First-principles data

- RhCo (R-3m), (11-20) surface, 5.2 Å film: DFT-PBEsol γ_surf 2.67 J/m2
- orthorhombic GeSiO4(100) slab (Pmn2_1, #31), 5.6 Å film: DFT-PBEsol γ_surf 1.28 J/m2
- β-Ge3N4(0001) slab, 6.2 Å film: PET-MAD-S 1.6 (machine-learned potential) γ_surf 2.18 J/m2
- clinocervantite (SbO2), (001) slab, 6.5 Å film: SevenNet-0 (machine-learned potential) γ_surf 0.86 J/m2